Computed values

* Mg$_{3}$Pt$_{2}$Ag in P4/mmm, #123: r²SCAN Pt 5d PDOS at E$_{F}$ (states/eV/Pt atom) 0.16, Ag 4d PDOS at E$_{F}$ (states/eV/Ag atom) 0.031
* Mg2Zr in I4/mmm: r²SCAN Zr 4d PDOS at E$_{F}$ (states/eV/Zr atom) 0.71
* β-LiPb in Pm-3m: r²SCAN Pb 6s PDOS at E$_{F}$ (states/eV/Pb atom) 0.071, Pb 6p PDOS at E$_{F}$ (states/eV/Pb atom) 0.53
* ordered RhSn$_{0.5}$Si$_{0.5}$ in Pmmn, #59: r²SCAN Rh 4d PDOS at E$_{F}$ (states/eV/Rh atom) 0.27, Sn 5s PDOS at E$_{F}$ (states/eV/Sn atom) 0.046, Sn 5p PDOS at E$_{F}$ (states/eV/Sn atom) 0.24, Si 3p PDOS at E$_{F}$ (states/eV/Si atom) 0.16
* ScNi$_{4}$Al$_{3}$ in R$\bar{3}$m, #166: r²SCAN Sc 3d PDOS at E$_{F}$ (states/eV/Sc atom) 0.48, Ni 3d PDOS at E$_{F}$ (states/eV/Ni atom) 0.41, Al 3p PDOS at E$_{F}$ (states/eV/Al atom) 0.25
* FeAuAl$_{2}$ in P4/mmm, #123: r²SCAN Fe 3d PDOS at E$_{F}$ (states/eV/Fe atom) 0.94, Au 5d PDOS at E$_{F}$ (states/eV/Au atom) 0.047, Al 3p PDOS at E$_{F}$ (states/eV/Al atom) 0.18
* Sc2Mg2Cu2AuZn in P-4m2: r²SCAN Sc 3d PDOS at E$_{F}$ (states/eV/Sc atom) 1.20, Cu 3d PDOS at E$_{F}$ (states/eV/Cu atom) 0.11, Au 5d PDOS at E$_{F}$ (states/eV/Au atom) 0.077, Zn 3d PDOS at E$_{F}$ (states/eV/Zn atom) 0.012
* Ni$_{6}$SnSb in P4/mmm, #123: r²SCAN Ni 3d PDOS at E$_{F}$ (states/eV/Ni atom) 0.47, Sn 5s PDOS at E$_{F}$ (states/eV/Sn atom) 0.006, Sn 5p PDOS at E$_{F}$ (states/eV/Sn atom) 0.24, Sb 5s PDOS at E$_{F}$ (states/eV/Sb atom) 0.008, Sb 5p PDOS at E$_{F}$ (states/eV/Sb atom) 0.35
* Sc$_{6}$AsSe$_{3}$ in P2$_{1}$/m, #11: r²SCAN Sc 3d PDOS at E$_{F}$ (states/eV/Sc atom) 0.74, As 4s PDOS at E$_{F}$ (states/eV/As atom) 0.006, As 4p PDOS at E$_{F}$ (states/eV/As atom) 0.049, Se 4p PDOS at E$_{F}$ (states/eV/Se atom) 0.039
* Pr2MgNi2 in P4/mbm: r²SCAN Pr 5d PDOS at E$_{F}$ (states/eV/Pr atom) 0.91, Ni 3d PDOS at E$_{F}$ (states/eV/Ni atom) 0.39
* Y2IrPdC in P4/mmm: r²SCAN Y 4d PDOS at E$_{F}$ (states/eV/Y atom) 0.41, Ir 5d PDOS at E$_{F}$ (states/eV/Ir atom) 0.34, Pd 4d PDOS at E$_{F}$ (states/eV/Pd atom) 0.19, C 2p PDOS at E$_{F}$ (states/eV/C atom) 0.17
* BiGe$_{2}$Te$_{4}$ in Cmcm, #63: r2SCAN+rVV10 Bi 6s PDOS at E$_{F}$ (states/eV/Bi atom) 0.021, Bi 6p PDOS at E$_{F}$ (states/eV/Bi atom) 0.27, Ge 4s PDOS at E$_{F}$ (states/eV/Ge atom) 0.30, Ge 4p PDOS at E$_{F}$ (states/eV/Ge atom) 0.13, Te 5s PDOS at E$_{F}$ (states/eV/Te atom) 0.015, Te 5p PDOS at E$_{F}$ (states/eV/Te atom) 0.66
* Hf$_{2}$ZrNi$_{2}$Pd$_{2}$As$_{4}$ in Pm, #6: r²SCAN Hf 5d PDOS at E$_{F}$ (states/eV/Hf atom) 0.14, Zr 4d PDOS at E$_{F}$ (states/eV/Zr atom) 0.22, Ni 3d PDOS at E$_{F}$ (states/eV/Ni atom) 0.14, Pd 4d PDOS at E$_{F}$ (states/eV/Pd atom) 0.053, As 4s PDOS at E$_{F}$ (states/eV/As atom) 0.004, As 4p PDOS at E$_{F}$ (states/eV/As atom) 0.059
* LaPdBN in P4/nmm, #129: r²SCAN La 5d PDOS at E$_{F}$ (states/eV/La atom) 0.57, La 4f PDOS at E$_{F}$ (states/eV/La atom) 0.10, Pd 4d PDOS at E$_{F}$ (states/eV/Pd atom) 0.27, B 2p PDOS at E$_{F}$ (states/eV/B atom) 0.32, N 2p PDOS at E$_{F}$ (states/eV/N atom) 0.11
* ThCo$_{9}$Si$_{2}$ in I4$_{1}$/amd, #141: r²SCAN Th 6d PDOS at E$_{F}$ (states/eV/Th atom) 0.53, Th 5f PDOS at E$_{F}$ (states/eV/Th atom) 0.18, Co 3d PDOS at E$_{F}$ (states/eV/Co atom) 0.67, Si 3p PDOS at E$_{F}$ (states/eV/Si atom) 0.32
* TiIr$_{3}$Ga$_{2}$ in Cmmm, #65: r²SCAN Ti 3d PDOS at E$_{F}$ (states/eV/Ti atom) 0.40, Ir 5d PDOS at E$_{F}$ (states/eV/Ir atom) 0.43, Ga 4s PDOS at E$_{F}$ (states/eV/Ga atom) 0.033, Ga 4p PDOS at E$_{F}$ (states/eV/Ga atom) 0.10
* KCeCuTe$_{4}$ in P4/nmm, #129: r2SCAN+rVV10 Ce 5d PDOS at E$_{F}$ (states/eV/Ce atom) 0.034, Ce 4f PDOS at E$_{F}$ (states/eV/Ce atom) 0.43, Cu 3d PDOS at E$_{F}$ (states/eV/Cu atom) 0.40, Te 5s PDOS at E$_{F}$ (states/eV/Te atom) 0.013, Te 5p PDOS at E$_{F}$ (states/eV/Te atom) 0.33
* Rb$_{2}$PaOs$_{3}$O$_{12}$ in C2, #5: r²SCAN Pa 6d PDOS at E$_{F}$ (states/eV/Pa atom) 0.063, Pa 5f PDOS at E$_{F}$ (states/eV/Pa atom) 0.22, Os 5d PDOS at E$_{F}$ (states/eV/Os atom) 0.89, O 2p PDOS at E$_{F}$ (states/eV/O atom) 0.19
* Ca2ScPd3 in P4/mmm: r²SCAN Ca 3d PDOS at E$_{F}$ (states/eV/Ca atom) 0.37, Sc 3d PDOS at E$_{F}$ (states/eV/Sc atom) 0.86, Pd 4d PDOS at E$_{F}$ (states/eV/Pd atom) 0.14
* CaCu$_{2}$Si in R3m, #160: r²SCAN Ca 3d PDOS at E$_{F}$ (states/eV/Ca atom) 0.58, Cu 3d PDOS at E$_{F}$ (states/eV/Cu atom) 0.090, Si 3p PDOS at E$_{F}$ (states/eV/Si atom) 0.34
* Zr5BN4 in I4/m: r²SCAN Zr 4d PDOS at E$_{F}$ (states/eV/Zr atom) 0.39, B 2p PDOS at E$_{F}$ (states/eV/B atom) 0.17, N 2p PDOS at E$_{F}$ (states/eV/N atom) 0.10
* Hf$_{4}$MnIr$_{2}$ in R$\bar{3}$m, #166: r²SCAN Hf 5d PDOS at E$_{F}$ (states/eV/Hf atom) 0.51, Mn 3d PDOS at E$_{F}$ (states/eV/Mn atom) 0.51, Ir 5d PDOS at E$_{F}$ (states/eV/Ir atom) 0.17
* Hf2NbGe2 in P4/mbm: r²SCAN Hf 5d PDOS at E$_{F}$ (states/eV/Hf atom) 0.41, Nb 4d PDOS at E$_{F}$ (states/eV/Nb atom) 0.75, Ge 4s PDOS at E$_{F}$ (states/eV/Ge atom) 0.004, Ge 4p PDOS at E$_{F}$ (states/eV/Ge atom) 0.063
* La2YIn9 in P4/mmm: r²SCAN La 5d PDOS at E$_{F}$ (states/eV/La atom) 0.55, La 4f PDOS at E$_{F}$ (states/eV/La atom) 0.15, Y 4d PDOS at E$_{F}$ (states/eV/Y atom) 0.60, In 5s PDOS at E$_{F}$ (states/eV/In atom) 0.11, In 5p PDOS at E$_{F}$ (states/eV/In atom) 0.29
* ScNi$_{7}$ in Fm$\bar{3}$m, #225: r²SCAN Sc 3d PDOS at E$_{F}$ (states/eV/Sc atom) 0.40, Ni 3d PDOS at E$_{F}$ (states/eV/Ni atom) 1.09
* Y$_{2}$RhIr$_{3}$Ga$_{4}$ in P$\bar{4}$m2, #115: r²SCAN Y 4d PDOS at E$_{F}$ (states/eV/Y atom) 0.52, Rh 4d PDOS at E$_{F}$ (states/eV/Rh atom) 0.24, Ir 5d PDOS at E$_{F}$ (states/eV/Ir atom) 0.40, Ga 4s PDOS at E$_{F}$ (states/eV/Ga atom) 0.048, Ga 4p PDOS at E$_{F}$ (states/eV/Ga atom) 0.33
* BaAg$_{2}$SbTe$_{4}$ in I222, #23: r2SCAN+rVV10 Ag 4d PDOS at E$_{F}$ (states/eV/Ag atom) 0.092, Ba 5d PDOS at E$_{F}$ (states/eV/Ba atom) 0.12, Sb 5s PDOS at E$_{F}$ (states/eV/Sb atom) 0.48, Sb 5p PDOS at E$_{F}$ (states/eV/Sb atom) 0.080, Te 5s PDOS at E$_{F}$ (states/eV/Te atom) 0.012, Te 5p PDOS at E$_{F}$ (states/eV/Te atom) 0.72
* ZrCu$_{2}$Ga$_{2}$ in I4/mmm, #139: r²SCAN Zr 4d PDOS at E$_{F}$ (states/eV/Zr atom) 0.94, Cu 3d PDOS at E$_{F}$ (states/eV/Cu atom) 0.11, Ga 4s PDOS at E$_{F}$ (states/eV/Ga atom) 0.033, Ga 4p PDOS at E$_{F}$ (states/eV/Ga atom) 0.24
* Ru2RhPt in Pmma: r²SCAN Ru 4d PDOS at E$_{F}$ (states/eV/Ru atom) 1.05, Rh 4d PDOS at E$_{F}$ (states/eV/Rh atom) 1.12, Pt 5d PDOS at E$_{F}$ (states/eV/Pt atom) 0.72
* Ag$_{4}$SbSe in P4/mmm, #123: r²SCAN Ag 4d PDOS at E$_{F}$ (states/eV/Ag atom) 0.042, Sb 5s PDOS at E$_{F}$ (states/eV/Sb atom) 0.038, Sb 5p PDOS at E$_{F}$ (states/eV/Sb atom) 0.56, Se 4p PDOS at E$_{F}$ (states/eV/Se atom) 0.095
* YSc$_{2}$AlO in P4/mmm, #123: r²SCAN Y 4d PDOS at E$_{F}$ (states/eV/Y atom) 1.01, Sc 3d PDOS at E$_{F}$ (states/eV/Sc atom) 1.10, Al 3p PDOS at E$_{F}$ (states/eV/Al atom) 0.086, O 2p PDOS at E$_{F}$ (states/eV/O atom) 0.071
* BaLaNi$_{2}$Ge$_{4}$ in Amm2, #38: r²SCAN Ba 5d PDOS at E$_{F}$ (states/eV/Ba atom) 0.35, La 5d PDOS at E$_{F}$ (states/eV/La atom) 0.51, La 4f PDOS at E$_{F}$ (states/eV/La atom) 0.081, Ni 3d PDOS at E$_{F}$ (states/eV/Ni atom) 0.61, Ge 4s PDOS at E$_{F}$ (states/eV/Ge atom) 0.046, Ge 4p PDOS at E$_{F}$ (states/eV/Ge atom) 0.31